Computed values

| compound | space group | system | theory | remark | result | measured |
|---|---|---|---|---|---|---|
| TiTaNbC3 | Pm | - | PBEsol | - | formation energy from the elements -0.78 eV/atom | - |
| Ni2PI | Cm | +2.4% biaxial strain in the (001) plane | PBE | - | volume per atom 18.7 Å³ per atom | - |
| PdSe | Fm-3m | - | r2SCAN | - | stiffness matrix element C44 12.63 GPa; Hill-averaged Poisson ratio 0.385 | - |
| Bi2Sb2SeTe5 | R3m | -0.75% biaxial strain in the (0001) plane | MACE-MPA-0+D3(BJ) (machine-learned potential) | - | volume per atom 31.6 Å³ per atom | - |
| Ta3VC4 | Pm-3m | on the lattice of Hf3VC4 | PBEsol | doubtful | magnetization M 0.03 Bohr magnetons per atom | - |
| In6SbAs5 | P3m1 | -2% uniaxial strain along [0001] | PET-MAD-S 1.6+D3(BJ) (machine-learned potential) | - | volume per atom 28.7 Å³ per atom | - |
| GaAlBP3 | C222_1 | - | MACE-MPA-0 (machine-learned potential) | - | volume per atom 17.4 Å³ per atom | - |
| Fe2Co2PtAu3 | P4mm | - | PBE | - | volume per atom 14.6 Å³ per atom | - |
| Mn2NiCu | R3m | +1.2% shear strain between [0001] and [11-20] | PBEsol | - | calculated energy gap 0.00 eV | - |
| VSnO4 | Cmmm | +3.6% shear strain between [100] and [001] | AM05 | - | magnetization M 0.17 Bohr magnetons per atom | - |
| AgCrGe2O6 | C2/c | - | PBE+U | - | calculated gap between occupied and unoccupied bands at the sampled k-points (may overestimate the band gap, reported as 0 below 0.1 eV) 1.73 eV | - |
| NaAlTe2 | I4/mcm | +4.5% uniaxial strain along [100] | SCAN | - | energy difference ΔE with respect to the unstrained lattice -0.450 meV/atom; σ (uniaxial, tension positive) -0.040 GPa | - |
| TiSiC2 | P-4m2 | - | LDA | - | CBM effective mass 0.49 m0 | - |
| Mg3GeZn2O6 | P1 | - | MACE-MPA-0 (machine-learned potential) | - | minimum optical phonon frequency ω_min at the Γ point (imaginary modes negative) 79.76 1/cm | - |
| VSi4C4Sn | Imm2 | - | PBE | - | calculated density 4.128 g/cm^3; average nearest-neighbor distance ⟨d_NN⟩ 2.007 angstrom; unit-cell parameter a 3.090 angstrom; unit cell dimension b 18.35 angstrom; c-axis length 4.683 angstrom; average distance from the V site to its 2 nearest neighbors 2.585 angstrom | - |
| TiO2-II | Pbcn | +0.8% uniaxial strain along [001] | MACE-MPA-0 (machine-learned potential) | without LO-TO splitting | top zone-centre optical mode 790 1/cm | unstrained TiO2 (rutile, P42/mnm): highest zone-centre phonon = 826 cm⁻¹ (B2g, highest Raman-active mode) |